{"formula": "Ag3NiCu2Sn2", "sg": "#38", "xc": "PBEsol", "calculated energy band gap [eV]": 0.0}
{"formula": "MgTaCu4", "sg": "#216", "xc": "r²SCAN-L", "remark": "doubtful: it includes the strain energy of another functional's geometry", "formation energy per atom [eV/atom]": 0.1}
{"formula": "KLiCdSe2", "sg": "#156", "xc": "TM", "remark": "doubtful: the cell isn't fully relaxed", "formation energy per atom [eV/atom]": -1.0}
{"formula": "ZrRuFeSn", "sg": "F-43m", "xc": "HSE06", "calculated energy band gap [eV]": 1.3}